Simulation summary

When 4H-SiC (uniaxial strain ∥ [0001]: -2.4%) is calculated with Tersoff (force field), the E<sub>strained</sub> − E<sub>unstrained</sub> is 10.13 meV/atom and the stress along the uniaxial loading direction (positive for tension) is -13.16 GPa.